Simulation summary

Calculations on the Sc-Au compound ScAu3 (P63/mmc) with DFT (PBEsol) yield a density of states within about 0.2 eV of the Fermi level of 0.519 states/eV per atom.
With DFT (LDA), we obtain for the (11-20) face of Au-Cd compound AuCd (R-3m) (10.5-Å-thick slab) a density of states within about 0.2 eV of the Fermi level of 0.416 states/eV per atom.
With PW91, we obtain for the (010) face of FeB-type zirconium monosilicide (5.7-Å-thick slab) a density of states within about 0.2 eV of the Fermi level of 0.426 states/eV per atom.
Calculations on the (001) face of vanadium(II) sulfide (VS) (Pnma) (11.4-Å-thick slab) with DFT (PBE) yield a density of states within about 0.2 eV of the Fermi level of 0.839 states/eV per atom.
Calculations on an isolated sheet of hafnium niobium selenide HfNbSe4 (P2/m) (1-layer slab) with DFT (PBE) yield a density of states within about 0.2 eV of the Fermi level of 0.432 states/eV per atom.
Calculations on CsCl-type ScAg with DFT (PBE) yield a density of states within about 0.2 eV of the Fermi level of 0.841 states/eV per atom and a mean Fermi velocity of 4.431 10⁵ m/s.
With DFT (PBEsol), we obtain for dichromium tritelluride (Cr2Te3) (R-3) a density of states within about 0.2 eV of the Fermi level of 0.342 states/eV per atom, a spin polarisation near the Fermi level of 70.73 %, a shear modulus (Hill average) of 31.67 GPa, a Young's modulus (Hill average) of 78.37 GPa, an elastic constant C11 of 92.07 GPa and an elastic constant C12 of 31.35 GPa.
With DFT (PBEsol), we obtain for the (110) face of Co-Ni-Al compound CoNiAl2 (P4/mmm) (8.2-Å-thick slab) a density of states within about 0.2 eV of the Fermi level of 0.566 states/eV per atom, a spin polarisation near the Fermi level of 4.88 % and a largest spin moment on one atom of 0.220 μB.
With DFT (LDA), we obtain for HfTiC (R3m) a density of states within about 0.2 eV of the Fermi level of 0.564 states/eV per atom and a mean Fermi velocity of 3.291 10⁵ m/s.
Calculations on the (010) face of Ti-Ta-W-Mo compound TiTaWMo (Cmm2) (6.8-Å-thick slab) with DFT (PBE) yield a density of states within about 0.2 eV of the Fermi level of 1.228 states/eV per atom.
With optB88-vdW, we obtain for the (001) face of barium nickel arsenide BaNi2As2 (C2/m) (11.7-Å-thick slab) a density of states within about 0.2 eV of the Fermi level of 0.705 states/eV per atom.
Calculations on a thin (100)-oriented layer of lithium nickel phosphide LiNiP (thickness: approx. 8 Å, indexing: ordered cell, substitution: Cd for outermost Li) with DFT (PBEsol) yield a density of states within about 0.2 eV of the Fermi level of 0.648 states/eV per atom.
Calculations on Fe2CoNi (P4/mmm) with DFT (PBE) yield a density of states within about 0.2 eV of the Fermi level of 1.153 states/eV per atom, a mean Fermi velocity of 2.549 10⁵ m/s, a spin polarisation near the Fermi level of -74.06 % and a largest spin moment on one atom of 2.768 μB.
Calculations on the (11-20) face of CoNiGeSi3 (R3m) (5.8-Å-thick slab) with DFT (LDA) yield a density of states within about 0.2 eV of the Fermi level of 0.650 states/eV per atom.
With DFT (PBE), we obtain for the (100) face of ScBN2 (C2/m) (10.1-Å-thick slab) a density of states within about 0.2 eV of the Fermi level of 0.152 states/eV per atom.
With DFT (r2SCAN), we obtain for the (100) face of cobalt nickel silicide CoNi2Si6 (Immm) (3.8-Å-thick slab) (remark: doubtful) a density of states within about 0.2 eV of the Fermi level of 0.290 states/eV per atom.
Calculations on the (11-20) surface of PbGe (R-3m) (6.9 Å film) with DFT (PBE) (remark: doubtful) yield a density of states within about 0.2 eV of the Fermi level of 0.363 states/eV per atom.
With DFT (PBE), we obtain for the (001) face of vanadium chloride V2Cl (C222) (5.7-Å-thick slab) a density of states within about 0.2 eV of the Fermi level of 2.430 states/eV per atom.
Calculations on TiZrC2 (P4/mmm) with DFT (PBE) yield a density of states within about 0.2 eV of the Fermi level of 0.155 states/eV per atom and a mean Fermi velocity of 4.837 10⁵ m/s.
Calculations on Ni4InSb (P-6m2) with DFT (PBE) yield a density of states within about 0.2 eV of the Fermi level of 0.675 states/eV per atom, a shear modulus (Hill average) of 31.71 GPa, a Young's modulus (Hill average) of 88.61 GPa, an elastic constant C11 of 212.2 GPa, an elastic constant C12 of 166.2 GPa and an elastic constant C13 of 68.70 GPa.
With DFT (r2SCAN), we obtain for the (100) face of Ni-Cu-Sn compound Ni2CuSn (Ama2) (6.4-Å-thick slab) a density of states within about 0.2 eV of the Fermi level of 0.609 states/eV per atom.
With DFT (PBE), we obtain for the vanadium molybdenum arsenide VMoAs2 (P-3m1) a density of states within about 0.2 eV of the Fermi level of 0.595 states/eV per atom and a mean Fermi velocity of 3.154 10⁵ m/s.
Calculations on L12 AuCu3 (Pm-3m) with DFT (LDA) yield a density of states within about 0.2 eV of the Fermi level of 0.279 states/eV per atom.
Calculations on an isolated sheet of 3R-niobium disulphide (R3m) (2L) with DFT (PBEsol) yield a density of states within about 0.2 eV of the Fermi level of 0.839 states/eV per atom.
With DFT (r2SCAN), we obtain for the (11-20) face of Pt-Cd-Sn compound Pt2CdSn (P-6m2) (8.3-Å-thick slab) (remark: doubtful) a density of states within about 0.2 eV of the Fermi level of 0.342 states/eV per atom.
With DFT (PBE), we obtain for the (110) face of Ru-Ir-Zn-Sn compound RuIrZnSn (P4mm) (8.8-Å-thick slab) a density of states within about 0.2 eV of the Fermi level of 0.804 states/eV per atom.
Calculations on the (110) surface of RuCoNiGe6 (Imm2) (6.6 Å film) with rev-vdW-DF2 (remark: doubtful) yield a density of states within about 0.2 eV of the Fermi level of 0.432 states/eV per atom.
With DFT (r2SCAN), we obtain for the (110) face of Co-Pt-Ni compound CoPt2Ni (Pmmm) (8.7-Å-thick slab) a density of states within about 0.2 eV of the Fermi level of 0.854 states/eV per atom, a spin polarisation near the Fermi level of -49.79 % and a largest spin moment on one atom of 2.200 μB.
With DFT (LDA), we obtain for the (100) face of Hf-W compound HfW (Cmmm) (8.3-Å-thick slab) a density of states within about 0.2 eV of the Fermi level of 1.231 states/eV per atom.
With DFT (PBEsol), we obtain for the (11-20) face of Hf-Al compound HfAl (P-6m2) (7.7-Å-thick slab) (remark: doubtful) a density of states within about 0.2 eV of the Fermi level of 0.577 states/eV per atom.
With DFT (PBE), we obtain for the Pd-Ni compound PdNi4 (R-3m) a density of states within about 0.2 eV of the Fermi level of 1.666 states/eV per atom, a spin polarisation near the Fermi level of -77.35 % and a largest spin moment on one atom of 0.759 μB.
With DFT (PBEsol), we obtain for a (110) film of ZrS (about 8 Å thick, with O for the outermost S) a density of states within about 0.2 eV of the Fermi level of 0.915 states/eV per atom.